At the PET-OMAD-S (machine-learned potential) level, GaHgInTe4 [I-4] shows an E_f of -0.26 eV/atom.

At the DFT (PBEsol) level, rutile O2Sn(100) surface (4.8 Å film) shows a surface energy σ of 1.29 J m⁻².

According to r2SCAN+rVV10, a neutral O vacancy in ZrO2 [P42/nmc] (24-atom cell, O-rich) has a formation enthalpy of 6.40 eV.

According to DFT (PBE), L11 CuNi(11-20) surface (7.5 Å film) has a DOS within ~0.2 eV of E_F of 1.011 states/eV per atom, a spin polarization near E_F of -61.34 % and a highest spin moment of any atom of 0.547 Bohr magnetons.

According to DFT (PBE), neutral antisite Cl on the I sublattice in ordered Cs0.5Rb0.5Cl0.5I0.5 [P4mm] (32-atom cell, from the pure elements) has a formation enthalpy of -0.74 eV.

At the r2SCAN meta-GGA level, ordered Sc0.5In0.5N(110) surface [P4/mmm] (6.8 Å film) shows a VBM depth below vacuum of 3.83 eV.

According to PET-OMAD-S+D3(BJ) (machine-learned potential), Bi2S3 [R-3m] has an E_f of -0.51 eV/atom. When Bi2S3 (orthorhombic, Pnma) is measured, the formation enthalpy is -143.1 kJ/mol (298 K).

At the PBE+D3(BJ) level, Se substituting for Cl (site 2 of 4) in SbI3Cl8 [P-1] (1 in 24) shows a substitutional energy of 1.42 eV.

According to GFN1-xTB (tight binding), ordered InSb0.25As0.25P0.5 [P-42m] has a largest normal-mode wavenumber at the simulation cell's Brillouin-zone center of 321.9 cm⁻¹.

According to r2SCAN meta-GGA, the neutral N vacancy in BC2N [P2221] (under -0.8% of biaxial strain in the (010) plane, 64-atom cell) has a cell spin magnetic moment of 1 Bohr magnetons and a highest spin moment of any atom of 0.230 Bohr magnetons.

According to DFT (PBE), ordered In0.8Al0.2As [I-4] has a volumetric mass density of 5.059 g/cc, an average nearest-neighbor distance of 2.581 Å, a cell parameter a of 9.628 Å, a c of 6.096 Å and an avg. distance from As to its 4 NNs of 2.640 Å.

At the PBE+D3 level, the neutral N vacancy (site 6 of 8) in ordered Ge0.5Si2.5N4 [Pm] (28-atom cell, from the pure elements) (remark: doubtful: it includes the strain energy of another functional's geometry) shows a formation enthalpy of 5.45 eV.

At the DFT (PBE) level, wurtzite GaP(10-10) surface [P63mc] (6.7 Å film) shows a VBM depth below vacuum of 5.33 eV. In experiments on GaP (F-43m), the ionisation energy is 6 eV (approximate).

At the rev-vdW-DF2 level, a sheet of B2CSe [R3m] (2 layers) (remark: doubtful) shows a VBM depth below vacuum of 4.26 eV.

At the DFT (PBEsol) level, Fe3Ge2MoW2 [Pmmm] (remark: doubtful: it includes the strain energy of another functional's geometry) shows a ΔH_mix relative to Mo3Fe3Ge2 (Pmmm) and W3Fe3Ge2 (Pmmm) of 22.52 meV/atom.

At the DFT (PBE) level, CeTe [Fm-3m] shows a magnetic moment per atom of 0.50 Bohr magnetons per atom.

According to r2SCAN meta-GGA, the (010) surface of Ta2VC3 [Immm] (8.7 Å film) has a work function of 3.67 eV.

According to HSEsol, CuILuN(11-20) surface [P3m1] (3.7 Å film) has an electron affinity (EA) of 2.21 eV.

According to DFT-LDA, AsGa3PSb(11-20) surface [P3m1] (4.1 Å film) has a calculated E_g (direct) of 1.659 eV.

According to DFT-LDA, Co12FeIr [R-3] has a magnetic moment per atom of 1.47 Bohr magnetons per atom.

According to RPBE, AlO3Sc [R-3c] has an effective mass of electrons of 2.15 m0.

According to DFT (PBEsol), the neutral C vacancy (next to 4 Ta and 2 V) in C2TaV [P4/mmm] (32-atom cell, from the pure elements) (remark: doubtful: it includes the strain energy of another functional's geometry) has a formation enthalpy of 0.58 eV.

At the DFT (PBEsol) level, NiSiV [F-43m] shows a cell parameter a of 5.420 Å, a volumetric mass density of 5.744 g/cc, an average nearest-neighbor distance of 2.347 Å and a shortest nearest-neighbor distance of 2.347 Å.

At the r2SCAN+D3(BJ) level, the neutral Se vacancy (next to 3 Mo) in MoNbS2Se2 [P3m1] (24-atom cell) (remark: doubtful) shows a DOS within ~0.4 eV of E_F of 0.463 states/eV per atom.